compound & symmetry & system & method & result \\
\hline
NaGeP & P6₃mc & - & DFT-PBEsol & lowest zone-centre optic mode frequency (negative when imaginary) 43.27 cm⁻¹; one-third of the trace of the high-frequency dielectric tensor 10.73; orientation-averaged phonon thermal conductivity at 300 K 5.290 W/m-K; κ_lat ⊥ c at 300 K 6.893 W/m-K; lattice thermal conductivity κL along c at 300 K 2.085 W/m-K; direction-averaged lattice contribution to the thermal conductivity at 300 K with every element isotopically pure 5.560 W/m-K \\
ordered Mg₀.₈Cd₀.₂Te & R3m & - & PET-MAD-S 1.6 (machine-learned potential) & lowest zone-centre optic mode frequency (negative when imaginary) 22.89 cm⁻¹; orientation-averaged phonon thermal conductivity at 300 K 6.771 W/m-K; κ_lat ⊥ c at 300 K 7.767 W/m-K; direction-averaged lattice contribution to the thermal conductivity at 300 K with every element isotopically pure 7.010 W/m-K \\
La3In2 & Immm & -3.6% biaxial strain in the (010) plane & DFT-r2SCAN & lowest zone-centre optic mode frequency (negative when imaginary) -41.36 cm⁻¹ \\
HgPbF6 & R-3 & - & PET-MAD-S 1.6 (machine-learned potential) & lowest zone-centre optic mode frequency (negative when imaginary) 65.33 cm⁻¹ \\
Ni₂RuPtSi₂ & P4mm & - & PET-OMat-S (machine-learned potential) & lowest zone-centre optic mode frequency (negative when imaginary) 106.2 cm⁻¹ \\
RuBaF₆ & R-3m & - & SevenNet-l3i5 (machine-learned potential) & lowest zone-centre optic mode frequency (negative when imaginary) 14.94 cm⁻¹ \\
NiCuBa₂O₄ & C2/m & biaxial ε∥ = -2%, (001) plane & DFT-r2SCAN & lowest zone-centre optic mode frequency (negative when imaginary) 46.42 cm⁻¹ \\
Cd4MgZnSe5Te & Cm & -3% biaxial strain in the (001) plane & DFT-r2SCAN & lowest zone-centre optic mode frequency (negative when imaginary) 29.99 cm⁻¹ \\